DFT results

At the r²SCAN+rVV10 shifted to the HSE06 gap level, K2PmInCl6 (space group R3) shows an ordinary-ray index of refraction at a wavelength of 589 nm of 1.78 and a refractive index at 589 nm for light polarized along c of 1.77.
According to r²SCAN+rVV10 shifted to the HSE06 gap, CsNaPb2Cl6 (space group R3) has an ordinary-ray index of refraction at a wavelength of 589 nm of 1.95 and a refractive index at 589 nm for light polarized along c of 1.96.
According to r²SCAN+rVV10 shifted to the HSE06 gap, C7H10CuF6NS2 (space group C2/c) has a refractive index approximately perpendicular to (001) at a wavelength of 589 nm of 1.58, a principal refractive index at 589 nm (10° from a) of 1.87 and a refractive index at 589 nm for light polarized along b of 2.05.
At the r²SCAN+rVV10 shifted to the HSE06 gap level, Pb3SnBr6Cl2 (space group C2/m) shows a principal refractive index at 589 nm (45° from a) of 2.27, a principal index of refraction at λ = 589 nm with vibration direction 41° from c of 2.37 and a refractive index at 589 nm for light polarized along b of 2.38.
At the r²SCAN shifted to the HSE06 gap level, Tl2Rh2NpS6 (space group C2/m) shows a principal index of refraction at λ = 589 nm with vibration direction 4° from c of 3.69, a principal refractive index at 589 nm (21° from a) of 3.87 and a RI at 589 nm (vibration direction 15° from b) of 3.92.
According to r²SCAN+U+rVV10 shifted to the HSE06 gap, Cs3InV2Cl9 (space group C2/m) has a principal refractive index at 589 nm (35° from a) of 1.59, a refractive index at 589 nm for light polarized along b of 2.02 and a principal index of refraction at λ = 589 nm with vibration direction 34° from c of 2.03.
Experiment gives FeCr2O4 (chromite, Fd-3m) a refractive index of 2.16 (at 589 nm) and a refractive index of 2.1 (at 589 nm). At the r²SCAN+U shifted to the HSE06 gap level, iron(II) chromite (space group I41/amd) shows an ordinary-ray index of refraction at a wavelength of 589 nm of 2.33 and a refractive index at 589 nm for light polarized along c of 2.21.
At the r²SCAN shifted to the HSE06 gap level, AgCrGeSe3 (space group Cmcm) shows a refractive index at 589 nm for light polarized along a of 4.11, a refractive index at 589 nm for light polarized along b of 4.52 and a refractive index at 589 nm for light polarized along c of 5.06.
At the r²SCAN shifted to the HSE06 gap level, Rb3DyTm2O6 (space group C2/m) shows a refractive index n for 589 nm light polarised normal to (001) of 1.81, a refractive index at 589 nm for light polarized along b of 1.87 and a refractive index at 589 nm for light polarized along a of 1.87.
At the r²SCAN shifted to the HSE06 gap level, BaBeUS4 (space group P21/m) shows a refractive index n for 589 nm light polarised normal to (001) of 2.60, a refractive index at 589 nm for light polarized along a of 2.72 and a refractive index at 589 nm for light polarized along b of 2.91.
According to r²SCAN+rVV10 shifted to the HSE06 gap, C14H12BClN2O2 (space group C2/m) has a principal refractive index at 589 nm (30° from a) of 1.51, a principal index of refraction at λ = 589 nm with vibration direction 22° from c of 2.00 and a refractive index at 589 nm for light polarized along b of 2.04.
According to r²SCAN shifted to the HSE06 gap, AgSn(SO4)2 (space group R-3) has an ordinary-ray index of refraction at a wavelength of 589 nm of 1.92 and a refractive index at 589 nm for light polarized along c of 1.93.